First-principles data

Ba4AgAuO6 (Cmcm), Ba vacancy (VBa), site 8e at 0.35 0 0 by r2SCAN with HSE06 band edges (remark: further charges may be stable) → transition level above valence band (-1/-2) 0.64 eV, transition level below conduction band (-1/-2) 2.42 eV